Simulation summary

Li₂PdI₆ (lithium palladium iodide) (No. 139) | DFT-r2SCAN | formation energy -0.6 eV per atom
InGa$_3$Sb$_3$As (Amm2, No. 38) | r2SCAN+D3(BJ)-ATM | formation energy -0.2 eV per atom
barium mercury tin hydride Ba$_2$HgSnH$_8$ (P4mm, No. 99) | PBE+D3 (remark: doubtful: it includes the strain energy of another functional's geometry) | formation energy -0.1 eV per atom
lanthanum ruthenium aluminum oxide La$_2$RuAlO$_6$ (P4/mmm, No. 123) | DFT-PBE (remark: doubtful: it includes the strain energy of another functional's geometry) | formation energy -2.5 eV per atom
tantalum carbide Ta$_3$C$_2$ (P6$_3$/mmc, No. 194) | DFT-r2SCAN | formation energy -0.4 eV per atom
intermetallic Fe$_2$Pt$_3$Ni$_3$ (P4mm, No. 99) | DFT-PBE (remark: doubtful: it includes the strain energy of another functional's geometry) | formation energy -0.1 eV per atom
molybdenum monoarsenide (P6$_3$/mmc, No. 194) | DFT (LDA) (remark: doubtful: it includes the strain energy of another functional's geometry) | formation energy -0.2 eV per atom
intermetallic Au$_3$Cu$_3$Sn$_2$ (P$\bar{6}$m2, No. 187) | r2SCAN+SOC (remark: doubtful: it includes the strain energy of another functional's geometry) | formation energy 0.0 eV per atom